Simulation summary

Crystal; Space group; System; Theory; Remark; Result; expt.
CaSc4Ga5; P4/mmm; (110) surface, 7.1 Å film; HSE06 hybrid DFT; -; computed band gap 0.0 eV; -
Zr2S; Cmcm; -; DFT (PBEsol); doubtful: the average over energy may be far from the value at the Fermi level itself, and can even change the other way; density of states within about 0.4 eV of the Fermi level 0.599 states/eV per atom; -
Mn2FeCo; #139; (100) slab, 6.9 Å slab; r2SCAN meta-GGA; -; "density of states within about 0.2 eV of the Fermi level 1.213 states/eV per atom; spin polarisation near the Fermi level -21.09 %; largest spin moment on one atom 3.553 μB"; -
orthorhombic MnAl6; -; Ga at the Mn position, 1 out of 4; HSE06 hybrid DFT; -; density of states within about 0.4 eV of the Fermi level 0.317 states/eV per atom; -
B1 lead selenide; -; -; HSE06 hybrid DFT; -; "longitudinal speed of sound in a polycrystal 3.353 km/s; transverse speed of sound in a polycrystal 1.926 km/s; elastic Debye temperature 206.4 K"; longitudinal speed of sound = 3200 m/s (300 K, ultrasonic pulse-echo), transverse speed of sound = 1750 m/s (300 K, ultrasonic pulse-echo), Debye temperature = 141 K (rock-salt)
ZrFeCo4; F-43m; neutral Fe-on-Co antisite, 24-atom cell, from the pure elements; r2SCAN meta-GGA; -; formation energy 0.0 eV; -
CaInO2Cl; #12; neutral vacancy on the Cl sublattice, simulation box of 30 atoms; r2SCAN meta-GGA; -; "computed widest gap near the Fermi level 3.054 eV; computed gap between filled and empty levels 0.000 eV"; -
La2RhCo3As4; #21; Ru at the Co position (5-fold site), 1 out of 9; DFT (PBEsol); -; "lattice constant a 5.926 Å; lattice constant b 5.936 Å; lattice constant c 9.532 Å; mean distance from the doped site to its 5 nearest neighbours 2.437 Å; change in volume per atom 1.322 %"; -